With optB88-vdW//rev-vdW-DF2, we obtain for corundum vanadium sesquioxide (remark: not checked against measurements; open d shells are described poorly without a U) a Δ_fH at T = 298 K, harmonic, referenced to V(s) + O2(g) at p(O2) = 1 bar of -2.527 eV per atom.
Calculations on beta-brass (CuZn) with rev-vdW-DF2 (remark: not checked against measurements; has imaginary modes) yield a harmonic formation enthalpy at 298 K of -0.088 eV per atom.
Calculations on C15 ScAl2 in Fd-3m with RPBE//rev-vdW-DF2 yield a harmonic formation enthalpy at 298 K of -0.476 eV per atom.
With r²SCAN+rVV10//rev-vdW-DF2, we obtain for RuAl2 in Fddd a harmonic formation enthalpy at 298 K of -0.753 eV per atom.
With RPBE//rev-vdW-DF2, we obtain for P2Rh3 in P-4m2 (remark: not checked against measurements; has imaginary modes) a harmonic formation enthalpy at 298 K relative to solid Rh and black P of -0.680 eV per atom.
Calculations on I7Ta3 in Cmce with RPBE//rev-vdW-DF2 (remark: not checked against measurements) yield a Δ_fH at T = 298 K, harmonic, referenced to Ta(s) + I2(g) at p(I2) = 1 bar of -0.441 eV per atom.
With RPBE//rev-vdW-DF2, we obtain for F3OW in P212121 (remark: not checked against measurements; open d shells are described poorly without a U) a harmonic enthalpy of formation at 298 K from solid W, O2 gas at 1 bar and F2 gas at 1 bar of -2.288 eV per atom.
With optB88-vdW//rev-vdW-DF2, we obtain for rhodium(III) bromide in C2/m (remark: not checked against measurements; has imaginary modes) a Δ_fH at T = 298 K, harmonic, referenced to Rh(s) + Br2(g) at p(Br2) = 1 bar of -0.717 eV per atom.
Calculations on gamma-brass (Cu5Zn8) with RPBE//rev-vdW-DF2 (remark: not checked against measurements) yield a harmonic formation enthalpy at 298 K of -0.100 eV per atom.
Calculations on P3Ti4 in I-43d with RPBE//rev-vdW-DF2 (remark: not checked against measurements) yield a harmonic formation enthalpy at 298 K relative to solid Ti and black P of -1.139 eV per atom.
With optB88-vdW//rev-vdW-DF2, we obtain for B2Pd5 in C2/c (remark: not checked against measurements; counts from a falsely ferromagnetic state of an element) a harmonic formation enthalpy at 298 K of -0.234 eV per atom.
With r²SCAN+rVV10//rev-vdW-DF2, we obtain for B4V3 in Immm (remark: not checked against measurements) a harmonic formation enthalpy at 298 K of -0.891 eV per atom.